Calculated properties

MACE-MPA-0+D3(BJ) (machine-learned potential) run on AlGa3GeO8 (Cm) finished: enthalpy of formation = -2.26 eV/atom
HSE run on V3Cr5 (P4/mmm) finished: enthalpy of formation = 0.53 eV/atom
r²SCAN run on KCuCdS2 (Cmme, no. 67) finished: enthalpy of formation = -0.85 eV/atom
HSE run on ZnGa3Y4 (Imm2) (remark: doubtful: it includes the strain energy of another functional's geometry) finished: enthalpy of formation = -0.31 eV/atom
MACE-MPA-0 (machine-learned potential) run on Rh2CuInB (P4/mmm, no. 123) finished: enthalpy of formation = -0.31 eV/atom
DFT-LDA run on AgCu2SbTe4 (I-42m) finished: enthalpy of formation = 0.01 eV/atom
rev-vdW-DF2 run on Au2CdGeSeSTe2 (Cm, no. 8) finished: enthalpy of formation = -0.15 eV/atom
GGA-PBEsol run on SrPdNiZn (R3m, no. 160) finished: enthalpy of formation = -0.29 eV/atom
optPBE-vdW run on Sc2CrN3 (C2/m, no. 12) finished: enthalpy of formation = -1.56 eV/atom
vdW-DF2 run on Ba2SrLa3N3O3 (Cm, no. 8) finished: enthalpy of formation = -2.43 eV/atom
SCAN run on ScAlN2 (Pmmn, no. 59) (remark: doubtful: it includes the strain energy of another functional's geometry) finished: enthalpy of formation = -1.78 eV/atom
PET-OMat-S (machine-learned potential) run on Nb3Ti3Ge2Si (P-62m) finished: enthalpy of formation = -0.63 eV/atom